{"compound": "Fe1 Ir3", "space_group": "P4/mmm", "system": "Sb(Ir) (site 2 of 2), 1-in-24 replacement", "method": "DFT (PBEsol)", "N(E) within ~0.4 eV of E_F [states/eV per atom]": 1.085, "spin polarisation near the Fermi level [%]": 1.34, "maximum local spin moment [μ_B]": 2.438}
{"compound": "IrCuZnGa", "space_group": "I-4m2", "system": "(100) surface, 9.5 Å film", "method": "TM", "N(E) within ~0.2 eV of E_F [states/eV per atom]": 0.348}
{"compound": "Sn2O3 (tin sesquioxide)", "system": "Bi(Sn) (6-fold site) in a sheet, 1-in-12 replacement", "method": "DFT (PBEsol)", "remark": "doubtful", "ionization potential (IP) [eV]": 5.53}
{"compound": "Ca4Ir", "space_group": "I41/amd", "system": "(001) surface, 6.1 Å film", "method": "r²SCAN+SOC", "remark": "doubtful: it includes the strain energy of another functional's geometry", "specific surface energy [J/m2]": 0.52}
{"compound": "Bi4 O1 S3 Te2", "space_group": "C222", "method": "rMS-RPBEl", "remark": "doubtful: it includes the strain energy of another functional's geometry", "E_mix (ref. Bi2O2Te and Bi2S2Te, both I4/mmm) [meV per atom]": 67.30}
{"compound": "Co1 I2 O6", "space_group": "P2_1", "system": "(001) surface plane, d_slab = 9.3 Å", "method": "HSE12", "conduction band minimum below the vacuum level [eV]": 2.09}
{"compound": "Ni7 Sn8", "space_group": "P2/m", "system": "neutral V(Ni) (site 1 of 5), Ni-rich case, periodic cell with 30 atoms", "method": "DFT (r2SCAN)", "energy of formation [eV]": 0.39}
{"compound": "Ba1 Ca3 Sb4 Sn2", "space_group": "C2", "method": "PET-MAD-S 1.6 (machine-learned potential)", "incompressibility [GPa]": 40}
{"compound": "Se4 V1 Zr1", "space_group": "P2/m", "system": "nanosheet, 2 ML", "method": "HSE06+D3(BJ)", "remark": "doubtful: the cells may be in different spin or electronic states, so their differences needn't come from the stated change", "N(E) within ~0.2 eV of E_F [states/eV per atom]": 0.193, "spin polarisation near the Fermi level [%]": 45.60, "maximum local spin moment [μ_B]": 1.644}
{"compound": "Al5 As3 Sb2", "space_group": "Cm", "method": "MS2", "remark": "doubtful: it includes the strain energy of another functional's geometry", "formation energy per atom [eV atom⁻¹]": -0.42}
{"compound": "C9 Ru1 Ta17", "space_group": "R3m", "method": "hybrid DFT (HSE06)", "N(E) within ~0.4 eV of E_F [states/eV per atom]": 0.246}
{"compound": "Ag3AsSe4", "space_group": "P-43m", "system": "neutral Ag-on-Se antisite, 32-atom cell, from the pure elements", "method": "hybrid DFT (HSE06)", "remark": "doubtful: it includes the strain energy of another functional's geometry", "energy of formation [eV]": 1.15}
{"compound": "In2Ga4Te3Se3", "space_group": "Cm", "system": "sheet, 2 layers", "method": "rev-vdW-DF2", "conduction-band effective mass [m0]": 0.21}
{"compound": "Y2Pt3AlSi4", "space_group": "P-4m2", "system": "neutral N interstitial, 30-atom cell, from the pure elements", "method": "PET-OMat-S (machine-learned potential)", "energy of formation [eV]": 0.20}
{"compound": "CsYCdBr6", "space_group": "P312", "system": "(11-20) surface, 14.3 Å film", "method": "DFT (PBEsol)", "conduction band minimum below the vacuum level [eV]": 3.69}
{"compound": "Pd2 V3", "space_group": "I4/mmm", "system": "neutral O(i), supercell of 25 atoms", "method": "DFT (PBEsol)", "N(E) within ~0.4 eV of E_F [states/eV per atom]": 0.844}
{"compound": "Bi2 In1 O6 Sc1", "space_group": "R3", "system": "Cd(Sc), with 14.3% cadmium", "method": "DFT (PBEsol)", "remark": "doubtful: the moment doesn't fit the electron count, so bands are partly filled on this k-mesh", "cell spin magnetic moment [μ_B]": 0.590, "maximum local spin moment [μ_B]": 0.030}
{"compound": "O6 S2 Sm6 Te1", "space_group": "P-31m", "method": "DFT (PBEsol)", "total magnetic moment per atom [μ_B/atom]": 2.00}
{"compound": "Ga2 In1 Ti5", "space_group": "I4/mcm", "system": "neutral V(Ga), supercell of 32 atoms", "method": "DFT (r2SCAN)", "mean radial displacement of the defect's first coordination shell (positive outward) [Å]": -0.021, "max. displacement of host atoms [Å]": 0.248}
{"compound": "Ca1 Co4 La1 P4", "space_group": "P4/mmm", "system": "(101) surface plane, d_slab = 10.6 Å", "method": "DFT (r2SCAN)", "N(E) within ~0.2 eV of E_F [states/eV per atom]": 0.496, "spin polarisation near the Fermi level [%]": 22.35, "maximum local spin moment [μ_B]": 0.792}
{"compound": "SrMg2Bi2", "space_group": "P-1", "method": "DD-r²SCANH", "theoretical width of the largest electronic gap close to E_F [eV]": 0.742, "theoretical E_LUMO − E_HOMO [eV]": 0.742}
{"compound": "cubic spinel cadmium indate", "system": "Mg(In), with 6.25% magnesium", "method": "hybrid DFT (HSE06)", "theoretical width of the largest electronic gap close to E_F [eV]": 2.193, "theoretical E_LUMO − E_HOMO [eV]": 0.205, "cell spin magnetic moment [μ_B]": 1, "maximum local spin moment [μ_B]": 0.122}
{"compound": "Cu1 Mn1 S4 Zr1", "space_group": "Imma", "system": "neutral Cu(Zr), supercell of 28 atoms", "method": "DFT (r2SCAN)", "N(E) within ~0.4 eV of E_F [states/eV per atom]": 0.354, "spin polarisation near the Fermi level [%]": 73.45, "cell spin magnetic moment [μ_B]": 13, "maximum local spin moment [μ_B]": 3.810}
{"compound": "Fe5 Ga1", "space_group": "Cmmm", "system": "(100) surface plane, d_slab = 5.9 Å", "method": "MACE-MPA-0 (machine-learned potential)", "specific surface energy [J/m2]": 2.17}